Computed values

r²SCAN+rVV10 gives gamma-stannous fluoride a heat of formation of -2.43 eV per atom. Experiment gives SnF2 (C2/c) a formation enthalpy of -648.5 kJ/mol, or -2.24 eV/atom (298.15 K).